DFT results

## gaseous Mn(CO)2⁻, triplet, anion of: dicarbonylmanganese
ωB97X-D3(BJ) results
remark: a ground state's spin is unsure
zero-point energy EZP: 0.377 eV
lowest harmonic vibrational frequency: 70 cm⁻¹
harmonic wavenumber of the highest-frequency mode: 1876 cm⁻¹

## wurtzite-phase AlN(0001) layer between two tungsten (111) contacts held at the same potential, 8 cation layers thick, bcc W strained to match the film, abrupt interfaces, single domain
LDA on r2SCAN+rVV10 geometries results
remark: not checked against measurements
out-of-plane E-field in the film (negative if depolarizing): -1.2 MV/cm

## Si(100)-(2×1):Cl with Cl–Si–Si–Cl dimers, surface Si atom (bonded to 3 Si, and to C of the adsorbate; 1.8 Å below the adsorbate-free surface's top heavy atom) beside reacted 3-hexyne (turned into C6H10Cl (with Cl from the slab, on Si)), at a coverage of 0.85/nm²
r2SCAN ΔSCF on r2SCAN+rVV10 geometries results
remark: other products may be lower
Si 2p3/2 core-level binding energy (CLBE, from the surface's pre-adsorption vacuum level, aligned to one measured peak): 105.21 eV
Si 2p3/2 BE shift from the substrate signal: 0.29 eV
initial-state Si 2p3/2 chemical shift referenced to the substrate signal: 0.11 eV
final-state term of ΔEB(Si 2p3/2) relative to the substrate peak: 0.18 eV

## dried amorphous SiO2 substrate with exposed, strained silicon sites and 1.4 × 10¹⁴ free OH groups per cm², C atom (in C5HF6O2; bonded to 3 F and C; C-F 1.33 to 1.35 Å, C-C 1.52 Å) of reacted hexafluoroacetylacetone (enol) (split into C5HF6O2 (on Si) and H (on O)), at a coverage of 0.69/nm²
r2SCAN+rVV10 results
remark: one small patch, and a learned potential made the glass; the surface is metastable, as it has a lower form; other products may be lower
vertical distance above the highest heavy atom of the adsorbate-free surface: 0.4 Å

## gas-phase dissociative ionization e⁻ + Mo(NtBu)Br → Mo(NtBu)⁺ + Br + 2 e⁻
r2SCAN-D4//ωB97X-D3(BJ) results
remark: not checked against measurements
thermodynamic threshold (T = 0 K): 10.39 eV

## a-Si3N4 with 4.3 NH2/nm² and 4.3 NH/nm², pinacolborane adsorbed, cell footprint 1.16 nm²
rev-vdW-DF2//r2SCAN+rVV10 results
remark: not checked against measurements; one patch of a glass that a learned potential made; the slab has a lower form
molecular adsorption energy, E(surface + molecule) − E(surface) − E(molecule): -0.85 eV

## solid Zr(C5H5)2(CH6B)2 (CH6B has SMILES [BH3-]C), molecular crystal, space group Pna21, 4 formula units per primitive cell
rev-vdW-DF2 results
average Zr–C bond length: 2.522 Å
average Zr–B bond length: 2.591 Å
shortest intermolecular B···H distance: 2.67 Å
shortest intermolecular d(H···H): 2.12 Å
shortest intermolecular C···H distance: 2.75 Å

## third intermediate in the aqueous cleavage of the Si-N bond of SiF3-N(SiH3)2 (a cluster model of silicon nitride) by water (helped by HF), 3 further explicit waters, etchant at 1 mol/L, associative path; at this point: adduct
ωB97M-V/SMD//B3LYP-D4 results
remark: a structure keeps a stray imaginary mode
Si–N(leaving group) Wiberg bond index: 0.41
IAO net charge q(Si) of the central atom: 1.97 e
IAO charge on the leaving N: -1.09 e
Si-O WBO (newly formed bond): 0.44

## Ir(111)-(2×2)-O (θ = 1/4, fcc sites), C atom (bonded to N and 2 C; C-N 1.35 Å, C-C 1.39 to 1.41 Å) of intact adsorbed benzotriazole, at a coverage of 0.98/nm²
PBEsol ΔSCF on r2SCAN+rVV10 geometries results
remark: its lab check passed, but had no case like this
C 1s XPS peak position on a Fermi-referenced binding-energy scale calibrated with one measured line: 285.84 eV

## cyclo[CCHCHCHCH]* on Si-terminated Mo3Si(110)
rev-vdW-DF2 results
d_min(C–Si), adsorbate C to surface Si: 1.86 Å
d_min(C–Mo), adsorbate C to surface Mo: 2.34 Å
maximum C–C bond distance in the adsorbate: 1.47 Å
d(C–H) in the adsorbate: 1.09 Å

## clean Ru(0001) surface, tricarbonyl(trimethylenemethane)ruthenium adsorbed on a full inhibitor layer of 1-hexyne (bound by BuCCH → C6H9* + ½ H2; 6.3 per nm²), cell footprint 1.57 nm²
r2SCAN+rVV10 results
remark: not checked against measurements
molecular adsorption energy, E(surface + molecule) − E(surface) − E(molecule): -0.38 eV

## vacant O site near the boundary between non-crystalline HfO2 and non-crystalline InGaZn4O7, 1.8 Å into the amorphous InGaZn4O7 from interface 1, total charge +2, reaction: H in the O vacancy + H on a nearby anion → the vacancy + H2
DFT (r2SCAN) results
remark: one path at one site in one model; the reactants have a lower arrangement; not checked against measurements
energy barrier from the initial state to the transition state: 0.95 eV
reaction energy: 0.82 eV

## am-InGaZnO4, O atom (of a hydroxyl; neighbours Zn at 2.00 Å (which has 5 O), Zn at 2.07 Å (4 O), In at 2.16 Å (6 O); H at 0.994 Å; 0.99 Å from the defect) at interstitial H (charge +1; as a hydroxyl; nearest metals Zn at 2.3 Å, Zn at 2.4 Å, Zn at 2.5 Å, In at 2.5 Å and In at 2.7 Å)
LAK on r2SCAN geometries results
remark: such values missed their lab check; a learned potential made the glass
¹⁷O quadrupole coupling constant (C_Q): -4.43 MHz
ηQ: 0.16

## the reaction HN(CH3)2* → N(CH3)2* + H* on Si-terminated tetragonal MoSi2(112) precovered with 14.5 Si per nm², 1.24 nm² cell
RPBE//rev-vdW-DF2 results
remark: not checked against measurements; the surface itself rearranges; the layer rearranges into a higher form than its reference, and a lower one may exist; the layer is metastable
ΔrE for separately adsorbed species: -0.89 eV

## aqueous conversion of [Ga(C6H4O2)2(H2O)]⁻ (trigonal bipyramidal, singlet, ligand bound by 4 phenolic O) to [Ga(C6H4O2)2]⁻ (tetrahedral, singlet, ligand bound by 4 phenolic O), balanced by liquid water; ligand, in any protonation state: catecholate
r2SCAN-D4/SMD//B3LYP-D4 with no outer waters results
remark: not checked against measurements
ΔG° at 25 °C: 8.3 kJ mol⁻¹

## gas-phase EI fragmentation TiCl3Br + e⁻ → [TiCl2Br]⁺ + Cl + 2e⁻
ωB97M-V//ωB97X-D3(BJ) results
remark: not checked against measurements
thermodynamic threshold (T = 0 K): 12.70 eV

## fluorite CeO2, fluorine-for-oxygen substitution
DD-RSH-CAM results
remark: r2SCAN misplaces the host's 4f levels; this method missed its lab check
ε(0/+1) − Ev: 3.42 eV
donor ionization energy (0/+1): 1.71 eV

## wurtzite AlN with 16.7% In on the cation sublattice, the In atoms filling neighboring basal planes in turn, σ = 0, Al40In8N48 supercell
DFT-PBEsol results
c-axis longitudinal speed of sound under open-circuit conditions: 9.40 km/s

## hydroxylated α-Al2O3(0001) (15.3 nm⁻² bridging OH) with 5.8 nm⁻² adsorbed HF, reaction HF(g) → HF(surface, split or whole), simulation cell with a 1.37 nm² cross-section parallel to the surface
RPBE//r2SCAN+rVV10 results
remark: not checked against measurements; a rebuilt layer, which a real surface needn't reach
average reaction energy from zero to this coverage: -1.04 eV
mean ΔE_rxn from 4.4 nm⁻² up to this coverage: -0.95 eV

## surface dissociation step AlH(CH3)Br* + * → Al(CH3)Br* + H* on Al/Sc-terminated Al3Sc(111)
rev-vdW-DF2 results
remark: this method missed its lab check
activation energy from the adsorbed reactant: 0.01 eV
apparent activation barrier, referenced to the gas-phase reactant: -1.78 eV

## the reaction AlH2Cl* → AlH2* + Cl* on Al-terminated γ-TiAl(110)
RPBE//rev-vdW-DF2 results
remark: a bond is so stretched that an adsorbate may be little more than its pieces
activation energy from the adsorbed reactant: 0.52 eV

## SiH3OH_ads on molybdenum (111)
detailed balance with unit sticking on r2SCAN+rVV10//rev-vdW-DF2 results
remark: the same calculation in rev-vdW-DF2 missed its lab check on binding energies
base-10 logarithm of the desorption rate constant in s⁻¹ at 200 °C: -5.5
base-10 logarithm of the desorption rate constant in s⁻¹ at 300 °C: -1.6
base-10 logarithm of the desorption rate constant in s⁻¹ at 400 °C: 1.1

## amorphous indium gallium zinc oxide with an atomic ratio of In:Ga:Zn = 5:1:3, In atom (neighbours O at 2.09, 2.10, 2.13 and 2.25 Å; H at 1.87 Å; nearest metal Ga at 2.99 Å; 1.87 Å from the defect) at an O vacancy holding two H (charge +2; as one H on metal and a hydroxyl; the missing O was bonded to 3 In and 1 Zn; nearest metals In at 2.1 Å, In at 2.1 Å, In at 2.6 Å, Zn at 2.7 Å and In at 3.6 Å)
HSE06 ΔSCF on r2SCAN geometries results
remark: not checked against measurements; a learned potential made the glass; includes a lasting rearrangement of the glass; without the cell's charged background, about 0.2 eV higher per unit of positive charge
XPS chemical shift ΔEb of the In 3d level relative to its mean in the defect-free film: 0.35 eV

## NiAl [Pm-3m, cubic], randomly placed Ni atoms on Al sites, mean over directions with stationary atoms, defect-to-lattice-site ratio 6.1:100, or 12% of the aluminum positions
LDA + Kubo-Greenwood on PBEsol geometries results
remark: not checked against measurements
residual (zero-temperature) resistivity: 18.1 μΩ cm
residual resistivity per unit defect concentration: 3.0 μΩ cm per % of sites

## amorphous Ga-Zn oxide (Ga:Zn = 1:2), O atom (bonded to 1 Ga and 3 Zn; 3.27 Å from the defect) at interstitial H (charge +1; as a hydroxyl; nearest metals Zn at 2.5 Å, Zn at 2.5 Å, Zn at 2.5 Å, Zn at 2.9 Å and Ga at 2.9 Å)
DFT (r2SCAN) results
remark: not checked against measurements; a learned potential made the glass; without the cell's charged background, about 0.2 eV higher per unit of positive charge; with the core hole its sign may differ
O 1s XPS binding energy shift (initial-state approximation) referenced to the mean of all O sites in the defect-free film: 0.65 eV
initial-state ΔBE(O 1s) vs. the same atom without the defect: 0.19 eV

## Ge, gold at a substitutional site
hybrid DFT (HSE06) results
dNN(Au–Ge) at q = +1: 2.44 Å
Au off-site displacement, q = +1: 0.14 Å
dNN(Au–Ge) at q = 0: 2.43 Å
Au off-site displacement, q = 0: 0.11 Å
dNN(Au–Ge) at q = -1: 2.42 Å
Au off-site displacement, q = -1: 0.04 Å

## Ge(NH2)3⁻ + H dissociation channel of electron attachment to an isolated GeH(NH2)3 molecule
B2GP-PLYP-D3(BJ)//ωB97X-D3(BJ) results
remark: not checked against measurements
thermodynamic threshold (T = 0 K): 1.91 eV

## bare W(110), reaction MoCp2H2 → MoH(C5H5)2* + H* (MoCp2H2 = bis(cyclopentadienyl)dihydridomolybdenum) at a full inhibitor layer of bis(dimethylamino)dimethylsilane (bound by SiMe2(NMe2)2 → SiC4H12N* + C2H6N*; 1.3 per nm²), 1.48 nm² cell
r2SCAN+rVV10 results
remark: not checked against measurements; the inhibitors move aside, over an unknown barrier
E(adsorbed products) − E(separated reactants): 0.30 eV

## indium zinc oxide (amorphous, 1 In per 2 Zn), O atom (bonded to 1 In and 3 Zn; 3.70 Å from the defect) at interstitial H (charge +1; as a hydroxyl; nearest metals Zn at 2.4 Å, Zn at 2.6 Å, Zn at 2.6 Å, In at 2.7 Å and In at 2.8 Å)
LAK on r2SCAN geometries results
remark: such values missed their lab check; a learned potential made the glass
¹⁷O quadrupole coupling constant (C_Q): 3.04 MHz

## bare Cu(111), reaction [I]* + HfCl4 → Cl* + [I]HfCl3 at a full inhibitor layer of iodoethane (bound by EtI → C2H5* + I*; 2.7 per nm²), 1.48 nm² cell, gas at 10 Pa
transition-state theory on r2SCAN+rVV10 results
remark: not checked against measurements; from a constrained structure, not a true saddle; the products lie above the transition state; the top may be a constrained point on the way into the layer; with estimated vibrations
activation energy for reaction out of the adsorbed state from the Arrhenius equation at 250 °C: 0.34 eV
log10(ν / s⁻¹) of the reaction out of the adsorbed state at 250 °C: 12.4
log10 of the first-order rate constant for reaction of the adsorbed species, in s⁻¹, at 250 °C: 9.2
log10 of the probability of reaction per gas-surface collision at 250 °C: -9.2

## NbAs [I4_1md, tetragonal], free-standing 0.59 nm thick (001) film, asymmetric slab of 4 atomic layers, ordered N adlayer (8.3 atoms/nm²) on the Nb-terminated top surface, 300 K, transport along the lower-conductivity in-plane <100> direction
PBEsol + non-self-consistent spin-orbit coupling on rescaled r2SCAN geometries results
remark: not checked against measurements
ballistic conductance per unit width for a Fermi level shift of -0.2 eV: 4.97 G₀/nm
ballistic conductance per unit width for a Fermi level shift of -0.1 eV: 5.76 G₀/nm
ballistic conductance per unit width for a Fermi level shift of +0.1 eV: 4.00 G₀/nm
ballistic conductance per unit width for a Fermi level shift of +0.2 eV: 3.27 G₀/nm

## the gas-phase ion-pair formation e⁻ + CF3C≡CH → CF3⁺ + C2H⁻ + e⁻, parent molecule: 3,3,3-trifluoropropyne
ωB97M-V//ωB97X-D3(BJ) results
remark: not checked against measurements
thermodynamic threshold (T = 0 K): 11.28 eV